Computed values

formula & system & method & remark & solution energy for uptake of wurtzite ZnO and release of monoclinic HfO₂ [eV per Zn] \\
\hline
a free-standing (001) film of 6 cation layers cut from monoclinic (P21/c) Hf0.5Zr0.5O2 & Hf and Zr in alternate planes, 2×1 cell, bare, doped with 1 Zn for Hf and 1 O vacancy per 53 Å² cell, dopants in the outermost cation layer at the face with the lower vacuum level before doping & one-shot HSE06 on r2SCAN+rVV10 orbitals and geometries & not checked against measurements & -0.270 \\